DFT results

- clean Pt(111), surface Pt atom (bonded to H and 9 Pt; level with the adsorbate-free surface's top heavy atom; one of 6 alike) beside reacted GeH4 (split into GeH (on Pt) and 3 × H (on Pt)), coverage = 0.94/nm2: r²SCAN on r²SCAN+rVV10 geometries (remark: other products may be lower) Bader charge on Pt in the ground state -0.03 e, QTAIM charge of Pt in the presence of the core hole, including the hole's charge 0.03 e
- orthorhombic TiSi2 in Cmcm, Pt at the Ti position: r2SCAN meta-GGA Pt Bader charge -1.62 e, local magnetic moment on Pt 0 μ_B, defect relaxation volume 7.9 Å^3, shortest Pt-Si interatomic distance 2.30 angstrom
- Ti2CN in I41/amd, Pt migration by the interstitial mechanism, an ordered alloy: r2SCAN meta-GGA Bader charge on Pt in the most stable configuration -1.06 e, m_Pt, lowest-energy state 0 μ_B, defect-induced volume change upon relaxation, lowest-energy state 26.1 Å^3, d_min(Pt-C) in the lowest-energy configuration 2.15 angstrom, d_min(Pt-Ti) in the lowest-energy configuration 2.38 angstrom
- orthorhombic RhSi in Pnma, Pt_i diffusion, short axis b, intermediate axis a, long axis c: r2SCAN meta-GGA QTAIM (Bader) net atomic charge of Pt at the saddle point -1.29 e, Pt magnetic moment at the saddle point 0 μ_B, defect relaxation volume in the saddle-point configuration 20.9 Å^3, shortest Pt–Si separation in the transition-state geometry 2.25 angstrom, shortest Pt–Rh separation in the transition-state geometry 2.55 angstrom
- Pt_i in amorphous W2C, geometry-optimized from the largest cavities, site average: r2SCAN meta-GGA (remark: a learned potential made the glass) atoms-in-molecules (AIM) charge on Pt at the saddle of the easiest diffusion jump -0.87 e, volume of the Bader basin of Pt at the easiest hop's saddle 17.8 Å^3, magnetic moment of Pt at the saddle point of the lowest-barrier hop 0 μ_B, distance between Pt and the closest neighboring atom at the saddle point of the lowest-barrier jump 2.22 angstrom
- Pt on free-standing pristine 1L 1H-WSe2 under +4% biaxial strain (tensile), adsorbed state, relaxed: r²SCAN+rVV10 q_Bader(Pt) -0.17 e, m_Hirshfeld(Pt) 0.00 μ_B, total spin moment M_tot 0.0 μ_B, nearest-neighbour Pt–Se distance 2.42 angstrom, nearest-neighbour Pt–W distance 2.67 angstrom